gallium niobium oxide (GaNbO4) in C2/m by rev-vdW-DF2 → calculated band gap 3.69 eV
hafnium tungsten sulfide (HfW2S6) in P-31m by HSE06+D3(BJ) → calculated band gap 0.00 eV
ordered Mg0.5Zn0.5Se in P-4m2, +1.5% shear strain between [100] and [001] by DD-r²SCANH → calculated band gap 3.38 eV
potassium copper oxide (KCu3O2) in P-3m1 by HSE06 → calculated band gap 2.75 eV
indium nickel fluoride (InNiF6) in R-3 by HSE06 (remark: doubtful: the run may have ended in a false, metastable or unconverged electronic or spin state) → calculated band gap 1.97 eV
barium nickel tin germanide (BaNiSn2Ge) in I4mm by r2SCAN → calculated band gap 0.00 eV
barium cadmium oxide (BaCdO2) in P3121 by HSE06 → calculated band gap 3.01 eV
YTiInAl in P4mm, on the lattice of YScInAl by r²SCAN+SOC → calculated band gap 0.00 eV